Crystal  Symmetry  System  Theory  Remark  Result
VPd2Au  P4/mmm  -  PET-OMAD-S (machine-learned potential)  -  lowest optical phonon at the zone centre (negative if imaginary) 77.12 cm⁻¹
InCuAg$_{2}$  I4/mmm  -  r2SCAN  -  density of states within about 0.2 eV of the Fermi level 0.291 states/eV per atom; Drude plasma energy (mean over directions) 8.699 eV; Drude plasma energy (in the basal plane) 8.727 eV; Drude plasma energy (along c) 8.644 eV; resistivity times mean free path, ρλ (mean over directions) 8.786 10⁻¹⁶ Ω m²; resistivity times mean free path, ρλ (in the basal plane) 8.667 10⁻¹⁶ Ω m²
CuAgSb  F$\bar{4}$3m  -  r2SCAN-L  -  density of states within about 0.4 eV of the Fermi level 0.391 states/eV per atom
Hf$_{2}$WS$_{2}$Se$_{4}$  C2  -  r2SCAN+rVV10  -  volume 22.4 Å³ per atom
Cu$_{3}$K$_{2}$RbAs$_{2}$  R$\bar{3}$m  -  LDA  -  elastic constant C33 57.59 GPa; elastic constant C44 20.63 GPa; Poisson's ratio (Hill average) 0.284; longitudinal speed of sound in a polycrystal 3.453 km/s; transverse speed of sound in a polycrystal 1.895 km/s; elastic Debye temperature 221.8 K
Al$_{7}$P$_{2}$As$_{3}$Sb$_{2}$  R3m  -  PET-OMAD-S+D3(BJ) (machine-learned potential)  -  formation energy -0.27 eV per atom
Ga$_{2}$C  P6$_{3}$/mmc  on the lattice of Al2C  HSE12+SOC  -  computed band gap 0.53 eV
Mn3PtC  P-4m2  on the lattice of Mn3PtN  MS-B86bl  -  density of states within about 0.4 eV of the Fermi level 0.449 states/eV per atom; largest spin moment on one atom 3.268 μB
CoAgSn4  P4/mmm  -  r2SCAN  -  volume 22.3 Å³ per atom
In$_{2}$SbAsS$_{6}$  Pmn2$_{1}$  -  PBEsol+D3  doubtful  hole mass (harmonic mean over directions) 0.892 m_e
Mo$_{4}$C$_{3}$  I4/mmm  -  MS1  -  density of states within about 0.2 eV of the Fermi level 0.451 states/eV per atom
Zn$_{5}$Be$_{2}$S$_{5}$Te$_{2}$  R3m  -  PET-OMat-S (machine-learned potential)  -  bulk modulus 61 GPa